When one Cd atom on a free-standing trigonal-prismatic (1H) WSe₂ monolayer missing one Se atom from its upper face is calculated with HSE06+rVV10 on r2SCAN+rVV10 geometries (remark: not checked against measurements), the activation energy for passing through the sheet from above, starting from the landing site is 5.39 eV and the penetration barrier from below, relative to the landing site is 4.96 eV.

When single Sn atom on freestanding 1T-ZrS₂ monolayer with one S vacancy in the top S layer is calculated with r2SCAN+rVV10 (remark: not checked against measurements; assumes that the spin changes freely), the activation energy for passing through the sheet from above, starting from the landing site is 3.48 eV and the penetration barrier from below, relative to the landing site is 2.56 eV.

When single Pb adatom on a free-standing h-BN monolayer containing a single N vacancy is calculated with RPBE on r2SCAN+rVV10 geometries (remark: not checked against measurements), the activation energy for passing through the sheet from above, starting from the landing site is 6.41 eV and the penetration barrier from below, relative to the landing site is 6.41 eV.

When single Mg adatom on a free-standing h-BN monolayer containing a single N vacancy is calculated with r2SCAN+rVV10 (remark: not checked against measurements), the activation energy for passing through the sheet from above, starting from the landing site is 3.08 eV and the penetration barrier from below, relative to the landing site is 3.08 eV.

We ran HSE06+rVV10 on r2SCAN+rVV10 geometries on Pt adatom on free-standing 1L 1H-MoS₂ with one V_Mo point defect (remark: not checked against measurements; a trap on the path costs more to leave; leaving the opening costs more) and found that its activation energy for penetration of the sheet from the site where it lands is 0.00 eV.

We ran RPBE on r2SCAN+rVV10 geometries on one Mn atom on free-standing monolayer h-BN with a single N vacancy (remark: not checked against measurements; the top is a crossing of two electronic states; assumes that the spin changes freely) and found that its activation energy for passing through the sheet from above, starting from the landing site is 2.73 eV and its penetration barrier from below, relative to the landing site is 2.73 eV.

When one Al atom on free-standing pristine monolayer h-BN, at 6% biaxial tension is calculated with r2SCAN+rVV10 (remark: not checked against measurements), the activation energy for penetration of the sheet from the site where it lands is 2.54 eV.

We ran rev-vdW-DF2 on r2SCAN+rVV10 geometries on single Ir atom on freestanding graphene containing a C monovacancy at 6% biaxial tension (remark: not checked against measurements; leaving the opening costs more) and found that its activation energy for penetration of the sheet from the site where it lands is 1.05 eV.

When isolated Co atom on substrate-free 1T-HfSe₂ single layer with a cross-layer Se vacancy pair on nearest-neighbour top and bottom sites is calculated with RPBE on r2SCAN+rVV10 geometries (remark: not checked against measurements; the empty opening is metastable; leaving the opening costs more), the activation energy for penetration of the sheet from the site where it lands is 1.35 eV.

When one Cs atom on a free-standing trigonal-prismatic (1H) NbS₂ monolayer missing one S atom from its upper face is calculated with rev-vdW-DF2 (remark: not checked against measurements), the activation energy for passing through the sheet from above, starting from the landing site is 7.70 eV and the penetration barrier from below, relative to the landing site is 7.67 eV.

We ran rev-vdW-DF2 on r2SCAN+rVV10 geometries on one Cu atom on free-standing graphene with a 555-777 divacancy (remark: not checked against measurements) and found that its activation energy for penetration of the sheet from the site where it lands is 3.58 eV.

We ran rev-vdW-DF2 on r2SCAN+rVV10 geometries on single Sn adatom on freestanding single-layer h-BN with an B-centred tetravacancy (central B and its three neighbours removed) (remark: not checked against measurements; a trap on the path costs more to leave; assumes that the spin changes freely) and found that its activation energy for penetration of the sheet from the site where it lands is 1.46 eV.

We ran RPBE on r2SCAN+rVV10 geometries on single Sb atom on freestanding GaSe monolayer with one Se vacancy in the top Se layer (remark: not checked against measurements; may not be converged) and found that its activation energy for passing through the sheet from above, starting from the landing site is 2.97 eV and its penetration barrier from below, relative to the landing site is 0.82 eV.

We ran HSE06+rVV10 on r2SCAN+rVV10 geometries on V (single atom) / free-standing pristine 1L 1H-MoSe₂ (remark: not checked against measurements; the top is a crossing of two electronic states; a trap on the path costs more to leave; assumes that the spin changes freely) and found that its activation energy for penetration of the sheet from the site where it lands is 1.27 eV.

We ran rev-vdW-DF2 on r2SCAN+rVV10 geometries on one Al atom on free-standing monolayer 1T-HfSe2 with one Se vacancy in the upper face (remark: not checked against measurements; assumes that the spin changes freely) and found that its activation energy for passing through the sheet from above, starting from the landing site is 1.58 eV and its penetration barrier from below, relative to the landing site is 1.27 eV.

We ran rev-vdW-DF2 on r2SCAN+rVV10 geometries on single Ni atom on freestanding 1H-MoS₂ monolayer with an S divacancy formed by removing the top and bottom S atoms of one column (remark: not checked against measurements; the top is a crossing of two electronic states; assumes that the spin changes freely) and found that its activation energy for penetration of the sheet from the site where it lands is 2.19 eV.

When one Ti atom on free-standing graphene with a divacancy whose 4 rim atoms are each terminated by one H is calculated with r2SCAN+rVV10 (remark: not checked against measurements; leaving the opening costs more), the activation energy for penetration of the sheet from the site where it lands is 0.45 eV.

We ran rev-vdW-DF2 on r2SCAN+rVV10 geometries on Rh adatom on free-standing graphene with a hexavacancy (one six-membered ring missing) whose 6 rim atoms are replaced by O (remark: not checked against measurements) and found that its activation energy for penetration of the sheet from the site where it lands is 1.70 eV.

When isolated Al atom on a suspended pristine 1T-HfS₂ monolayer is calculated with r2SCAN+rVV10 (remark: not checked against measurements; may not be converged), the activation energy for penetration of the sheet from the site where it lands is 3.45 eV.

We ran RPBE on r2SCAN+rVV10 geometries on one Cd atom on free-standing monolayer 1H-WS2 with one S vacancy in the upper face (remark: not checked against measurements; assumes that the spin changes freely) and found that its activation energy for passing through the sheet from above, starting from the landing site is 6.89 eV and its penetration barrier from below, relative to the landing site is 7.53 eV.

We ran rev-vdW-DF2 on r2SCAN+rVV10 geometries on Sb adatom on free-standing 1L 1H-MoSe₂ with one top-face Se atom exchanged for O (remark: not checked against measurements; assumes that the spin changes freely) and found that its activation energy for passing through the sheet from above, starting from the landing site is 4.27 eV and its penetration barrier from below, relative to the landing site is 4.10 eV.

We ran HSE06+rVV10 on r2SCAN+rVV10 geometries on one Hf atom on a free-standing trigonal-prismatic (1H) WSe₂ monolayer missing one Se atom from its upper face (remark: not checked against measurements; from below, a trap on the path costs more to leave; assumes that the spin changes freely; leaving the opening costs more) and found that its activation energy for passing through the sheet from above, starting from the landing site is 4.86 eV and its penetration barrier from below, relative to the landing site is 0.33 eV.

We ran r2SCAN+rVV10 on single Ag atom on suspended graphene with a hexavacancy (one C6 ring missing) whose 6 rim atoms are each saturated with one H (remark: not checked against measurements) and found that its activation energy for penetration of the sheet from the site where it lands is 1.30 eV.

When Cs (single atom) / free-standing pristine hexagonal SiO₂ bilayer is calculated with RPBE on r2SCAN+rVV10 geometries (remark: not checked against measurements), the activation energy for penetration of the sheet from the site where it lands is 3.58 eV.

We ran r2SCAN+rVV10 on single Mo atom on freestanding 1T-SnS₂ monolayer with one S vacancy in the top S layer (remark: not checked against measurements; from below, a trap on the path costs more to leave; the highest hop lies on one face, not in the crossing) and found that its activation energy for passing through the sheet from above, starting from the landing site is 1.08 eV and its penetration barrier from below, relative to the landing site is 1.57 eV.

When one Mg atom on a free-standing trigonal-prismatic (1H) MoSe₂ monolayer missing one Se atom from its upper face is calculated with r2SCAN+rVV10 (remark: not checked against measurements; assumes that the spin changes freely), the activation energy for passing through the sheet from above, starting from the landing site is 4.17 eV and the penetration barrier from below, relative to the landing site is 2.97 eV.

When one Pd atom on free-standing pristine graphene, at 2% biaxial tension is calculated with HSE06+rVV10 on r2SCAN+rVV10 geometries (remark: not checked against measurements), the activation energy for penetration of the sheet from the site where it lands is 11.01 eV.

When single Zn atom on freestanding 1H-WSe₂ monolayer with an Se divacancy formed by removing the top and bottom Se atoms of one column is calculated with RPBE on r2SCAN+rVV10 geometries (remark: not checked against measurements; assumes that the spin changes freely), the activation energy for penetration of the sheet from the site where it lands is 2.11 eV.

We ran r2SCAN+rVV10 on single In adatom on a free-standing h-BN monolayer containing a single N vacancy (remark: not checked against measurements) and found that its activation energy for passing through the sheet from above, starting from the landing site is 5.03 eV and its penetration barrier from below, relative to the landing site is 5.03 eV.

We ran HSE06+rVV10 on r2SCAN+rVV10 geometries on one Re atom on free-standing graphene with a single C vacancy whose 3 rim atoms are replaced by N (remark: not checked against measurements; a trap on the path costs more to leave; leaving the opening costs more) and found that its activation energy for penetration of the sheet from the site where it lands is 2.58 eV.

When one Cr atom on free-standing monolayer 1H-MoSe2 with two Se vacancies, one in each face and as close as they can be is calculated with HSE06+rVV10 on r2SCAN+rVV10 geometries (remark: not checked against measurements; assumes that the spin changes freely), the activation energy for penetration of the sheet from the site where it lands is 3.00 eV.

When one ruthenium adatom on free-standing graphene bearing a Stone-Wales defect is calculated with HSE06+rVV10 on r2SCAN+rVV10 geometries (remark: not checked against measurements; assumes that the spin changes freely), the activation energy for penetration of the sheet from the site where it lands is 3.12 eV.